{"formula": "monoclinic HfO2", "sg": "P21/c", "case": "Lu on Hf's site next to interstitial Cu, charge +1, spin 1/2, about C1 symmetry, nucleus: Hf with 7 O at 2.05 to 2.20 Å and 1 Cu at 2.55 Å, 2.55 Å from the atom with the most spin", "xc": "PBEsol on HSE06 geometries", "remark": "hardly checked against measurements for such a metal; the isotropic part lacks core polarization", "isotropic ¹⁷⁷Hf hyperfine coupling a [MHz]": -5.40, "axial ¹⁷⁷Hf hyperfine coupling b (A∥ = a + 2b) [MHz]": -0.22}